Calculated properties

LAK on r2SCAN geometries gives an O atom (bonded to 1 In, 1 Ga and 1 Zn; 2.63 Å from the defect) at interstitial H (charge -1; as H on metal; nearest metals Zn at 1.6 Å, Zn at 1.7 Å, Ga at 3.0 Å, In at 3.1 Å and Zn at 3.1 Å) in low-density amorphous InGaZnO4 (5.24 g/cm³) (remark: such values missed their lab check; a learned potential made the glass; usually not the lowest form at this charge; includes a lasting rearrangement of the glass) a ¹⁷O QCC (C_Q) of 4.68 MHz. HSE06 on r2SCAN geometries gives an O atom (bonded to 4 In; 2.35 Å from the defect) at an O vacancy (charge 0; the missing O was bonded to 3 In and 1 Zn; nearest metals Zn at 1.5 Å, In at 2.0 Å, In at 2.4 Å, In at 2.7 Å and In at 3.4 Å) in amorphous In-Ga-Zn oxide (In:Ga:Zn = 3:1:2) (remark: such values missed their lab check; a learned potential made the glass; includes a lasting rearrangement of the glass) a ¹⁷O QCC (C_Q) of 2.01 MHz.